Calculated properties

## orthorhombic ZnGaON [Pmc2₁]
AMSET without the carriers' screening of phonons (r2SCAN's bands fitted to HSE06's, with spin-orbit coupling) results
polar optical phonon (POP) fraction of intrinsic electron scattering at 600 K: 96 %
AMSET n-type PF_best/PF_worst at 600 K and the optimal doping for the best axis: 1.1
(S²σ)_max along the best-performing axis (n-type, T = 600 K, AMSET): 3.0 μW/(cm K²)
n-type electrical conductivity from AMSET at a carrier density of 10¹⁹ cm⁻³ and T = 600 K: 89 S/cm
electron mobility at n = 10¹⁹ cm⁻³ and 600 K (AMSET): 56 cm2/V·s

## cubic copper tantalum telluride (Cu₃TaTe₄) [P4̄3m], temperature: 600, bands: hse06, carriers: electrons, doping: 19
AMSET without the carriers' screening of phonons (r2SCAN's bands fitted to HSE06's, with spin-orbit coupling) results
polar optical phonon (POP) fraction of intrinsic electron scattering at 600 K: 75 %
1/τ_POP (electrons, pure crystal, 600 K): 24.8 per ps
n-type electrical conductivity from AMSET at a carrier density of 10¹⁹ cm⁻³ and T = 600 K: 39 S/cm
thermoelectric power from AMSET for 10¹⁹ electrons/cm³ at 600 K: -517 μV/K

## Hg2Cd2ZnTe5 [I-4m2]
AMSET without the carriers' screening of phonons (r2SCAN's bands fitted to HSE06's, with spin-orbit coupling) results
polar optical phonon (POP) fraction of intrinsic electron scattering at 600 K: 97 %
AMSET n-type PF_best/PF_worst at 600 K and the optimal doping for the best axis: 1.1
(S²σ)_max along the best-performing axis (n-type, T = 600 K, AMSET): 4.3 μW/(cm K²)
n-type electrical conductivity from AMSET at a carrier density of 10¹⁹ cm⁻³ and T = 600 K: 423 S/cm
electron mobility at n = 10¹⁹ cm⁻³ and 600 K (AMSET): 264 cm2/V·s

## Rb2Na2Sn2Sb2BrCl [P-3m1]
AMSET without the carriers' screening of phonons (r2SCAN's bands fitted to HSE06's, with spin-orbit coupling) results
polar optical phonon (POP) fraction of intrinsic electron scattering at 600 K: 84 %
AMSET n-type PF_best/PF_worst at 600 K and the optimal doping for the best axis: 34.2
(S²σ)_max along the best-performing axis (n-type, T = 600 K, AMSET): 39.0 μW/(cm K²)
n-type electrical conductivity from AMSET at a carrier density of 10¹⁹ cm⁻³ and T = 600 K: 41 S/cm
electron mobility at n = 10¹⁹ cm⁻³ and 600 K (AMSET): 26 cm2/V·s

## chalcopyrite copper gallium ditelluride, temperature: 600, bands: hse06, carriers: electrons, doping: 19
AMSET without the carriers' screening of phonons (r2SCAN's bands fitted to HSE06's, with spin-orbit coupling) results
polar optical phonon (POP) fraction of intrinsic electron scattering at 600 K: 83 %
1/τ_POP (electrons, pure crystal, 600 K): 18.2 per ps
n-type electrical conductivity from AMSET at a carrier density of 10¹⁹ cm⁻³ and T = 600 K: 354 S/cm
thermoelectric power from AMSET for 10¹⁹ electrons/cm³ at 600 K: -195 μV/K

## monoclinic Ag₂SiTe₃ [Cc], temperature: 600, bands: hse06, carriers: electrons, doping: 19
AMSET without the carriers' screening of phonons (r2SCAN's bands fitted to HSE06's, with spin-orbit coupling) results
polar optical phonon (POP) fraction of intrinsic electron scattering at 600 K: 86 %
1/τ_POP (electrons, pure crystal, 600 K): 31.6 per ps
n-type electrical conductivity from AMSET at a carrier density of 10¹⁹ cm⁻³ and T = 600 K: 214 S/cm
thermoelectric power from AMSET for 10¹⁹ electrons/cm³ at 600 K: -156 μV/K

## tetragonal MgHg₂CdSe₄ [I4̄2m]
AMSET without the carriers' screening of phonons (r2SCAN's bands fitted to HSE06's, with spin-orbit coupling) results
polar optical phonon (POP) fraction of intrinsic electron scattering at 600 K: 98 %
AMSET n-type PF_best/PF_worst at 600 K and the optimal doping for the best axis: 1.1
(S²σ)_max along the best-performing axis (n-type, T = 600 K, AMSET): 2.9 μW/(cm K²)
n-type electrical conductivity from AMSET at a carrier density of 10¹⁹ cm⁻³ and T = 600 K: 163 S/cm
electron mobility at n = 10¹⁹ cm⁻³ and 600 K (AMSET): 102 cm2/V·s

## tetragonal HgAl₂GeAs₄ [I4̄2m], temperature: 600, bands: hse06, carriers: electrons, doping: 19
AMSET without the carriers' screening of phonons (r2SCAN's bands fitted to HSE06's, with spin-orbit coupling) results
polar optical phonon (POP) fraction of intrinsic electron scattering at 600 K: 92 %
1/τ_POP (electrons, pure crystal, 600 K): 19.3 per ps
thermoelectric power from AMSET for 10¹⁹ electrons/cm³ at 600 K: -175 μV/K

## cubic RhSbTe [P2₁3], temperature: 600, bands: hse06, carriers: electrons, doping: 19
AMSET without the carriers' screening of phonons (r2SCAN's bands fitted to HSE06's, with spin-orbit coupling) results
polar optical phonon (POP) fraction of intrinsic electron scattering at 600 K: 91 %
1/τ_POP (electrons, pure crystal, 600 K): 33.3 per ps
thermoelectric power from AMSET for 10¹⁹ electrons/cm³ at 600 K: -499 μV/K

## rhombohedral CsNaSn₂Sb₂ [R3m]
AMSET without the carriers' screening of phonons (r2SCAN's bands fitted to HSE06's, with spin-orbit coupling) results
polar optical phonon (POP) fraction of intrinsic electron scattering at 600 K: 90 %
AMSET n-type PF_best/PF_worst at 600 K and the optimal doping for the best axis: 1.9
(S²σ)_max along the best-performing axis (n-type, T = 600 K, AMSET): 46.0 μW/(cm K²)
n-type electrical conductivity from AMSET at a carrier density of 10¹⁹ cm⁻³ and T = 600 K: 122 S/cm
electron mobility at n = 10¹⁹ cm⁻³ and 600 K (AMSET): 76 cm2/V·s

## monoclinic Sr₃LaBi₃ [C2]
AMSET without the carriers' screening of phonons (r2SCAN's bands fitted to HSE06's, with spin-orbit coupling) results
polar optical phonon (POP) fraction of intrinsic electron scattering at 600 K: 91 %
AMSET n-type PF_best/PF_worst at 600 K and the optimal doping for the best axis: 4.5
(S²σ)_max along the best-performing axis (n-type, T = 600 K, AMSET): 14.8 μW/(cm K²)
n-type electrical conductivity from AMSET at a carrier density of 10¹⁹ cm⁻³ and T = 600 K: 9 S/cm
electron mobility at n = 10¹⁹ cm⁻³ and 600 K (AMSET): 3 cm2/V·s